Q: What does r2SCAN give for trigonal ordered Rb$_{0.5}$Na$_{0.5}$ZnAs [P-3m1, #164]?
A: The electron effective mass m* is 0.09 m_e.

Task: estimate the PBEsol result for Be2AuGaSe4 [I-42m].
Answer: electron effective mass m* 0.13 m_e

Task: estimate the rSCAN result for orthorhombic Ga$_{3}$PAsSb [Imm2, #44].
Answer: electron effective mass m* 0.06 m_e

Task: estimate the r2SCAN result for MgZnHg2SeTe3 [Pmm2].
Answer: electron effective mass m* 0.07 m_e

Task: estimate the PBEsol result for tetragonal ordered Rb$_{0.5}$K$_{0.5}$CaSb [P4mm, #99].
Answer: electron effective mass m* 0.64 m_e

Q: What does PBEsol give for trigonal Na$_{3}$ClF$_{2}$ [P-3m1, #164]?
A: The electron effective mass m* is 0.52 m_e.

Q: What does PBEsol give for rhombohedral ordered AlP$_{0.2}$As$_{0.2}$Sb$_{0.6}$ [R3m, #160]?
A: The electron effective mass m* is 0.13 m_e.

Task: estimate the HSE06 result for LiSr2NS [P4/mmm].
Answer: electron effective mass m* 0.31 m_e

Task: estimate the r2SCAN result for tetragonal Ga$_{2}$Al$_{2}$B$_{3}$As$_{7}$ [I-4m2, #119].
Answer: electron effective mass m* 0.28 m_e

Q: What does r2SCAN give for monoclinic K$_{3}$MgCuBiO$_{6}$ [C2, #5] (remark: doubtful)?
A: The electron effective mass m* is 3.35 m_e.

Task: estimate the r²SCAN+SOC result for trigonal CaCu$_{2}$Se$_{2}$ [P-3m1, #164].
Answer: electron effective mass m* 0.14 m_e

Task: estimate the HISS result for rhombohedral ordered In$_{0.8}$Al$_{0.2}$As [R3m, #160].
Answer: electron effective mass m* 0.06 m_e

Q: What does r2SCAN give for trigonal ordered Rb$_{0.5}$Na$_{0.5}$ZnP [P-3m1, #164] (remark: doubtful)?
A: The electron effective mass m* is 0.18 m_e.

Task: estimate the r2SCAN result for cubic Li$_{12}$BiSb$_{3}$ [Pm-3m, #221].
Answer: electron effective mass m* 0.32 m_e

Task: estimate the r²SCAN+D3(BJ)-ATM result for trigonal Zn$_{3}$Zr$_{2}$TiN$_{6}$ [P31m, #157] (remark: doubtful).
Answer: electron effective mass m* 1.57 m_e

Task: estimate the r2SCAN result for tetragonal Cs$_{2}$NaAlBr$_{5}$F [I4mm, #107].
Answer: electron effective mass m* 0.38 m_e

Task: estimate the PBEsol result for trigonal TiSi$_{3}$C$_{4}$ [P3m1, #156].
Answer: electron effective mass m* 1.03 m_e

Q: What does PBEsol+D3(BJ) give for orthorhombic CsMg$_{2}$Cd$_{2}$As$_{3}$ [Pmmm, #47] (remark: doubtful)?
A: The electron effective mass m* is 0.09 m_e.

Task: estimate the r2SCAN result for Ge7Si3 [Imm2].
Answer: electron effective mass m* 0.26 m_e

Task: estimate the LDA result for Rb2K2BeP2 [R3m].
Answer: electron effective mass m* 0.29 m_e

Task: estimate the LDA result for cubic Ca$_{3}$NF$_{3}$ [Pm-3m, #221].
Answer: electron effective mass m* 0.48 m_e

Q: What does r2SCAN give for tetragonal Rb$_{2}$Cs$_{2}$OBr$_{2}$ [I4/mmm, #139]?
A: The electron effective mass m* is 0.43 m_e.

Task: estimate the r2SCAN result for triclinic Cd$_{2}$Mg$_{3}$ZnSe$_{6}$ [P1, #1].
Answer: electron effective mass m* 0.17 m_e

Q: What does HSE06+D3(BJ) give for monoclinic AsP$_{3}$Te$_{6}$ [Cm, #8]?
A: The electron effective mass m* is 0.17 m_e.

Task: estimate the rVV10 result for monoclinic Al$_{2}$Se$_{5}$ [C2/m, #12].
Answer: electron effective mass m* 0.23 m_e

Q: What does HSE06 give for monoclinic Al$_{4}$GaNPAs$_{3}$ [Cm, #8]?
A: The electron effective mass m* is 0.18 m_e.

Q: What does r2SCAN give for monoclinic LuYO$_{4}$ [Cm, #8] (remark: doubtful)?
A: The electron effective mass m* is 4.79 m_e.

Q: What does MS-PBEl give for trigonal HgSnSe [P3m1, #156] (remark: doubtful: the gap is so narrow that the bands may be inverted)?
A: The electron effective mass m* is 0.23 m_e.

Q: What does AK13 give for monoclinic Cs$_{3}$KAuI$_{2}$Cl [Pm, #6] (remark: doubtful)?
A: The electron effective mass m* is 1.34 m_e.

Task: estimate the PBEsol result for orthorhombic Rb$_{4}$HI$_{2}$Cl [Cmmm, #65].
Answer: electron effective mass m* 0.88 m_e

Q: What does rMS-RPBEl give for YAgTe2 [P2/m]?
A: The electron effective mass m* is 0.35 m_e.

Q: What does r2SCAN give for monoclinic AlGaS$_{2}$Te [Cc, #9]?
A: The electron effective mass m* is 0.42 m_e.